First-principles data

PBEsol predicts that a single Zn adatom at a close-packed step of Ta(110) (remark: the same calculation in r2SCAN+rVV10 missed its lab check on barriers) has a terrace migration energy for hopping, upper terrace of 0.200 eV, a diffusion barrier for hopping along the lower step edge of 0.258 eV, a step-edge crossing barrier for a downward hop, referenced to the adatom at the upper edge of 0.396 eV, an E<sub>ES</sub> (hopping), descent saddle relative to terrace saddle of 0.295 eV, an E<sub>ex</sub> for descent of the step (from the upper edge) of 0.888 eV and an E<sub>ES</sub> (exchange), descent saddle relative to terrace saddle of 0.787 eV.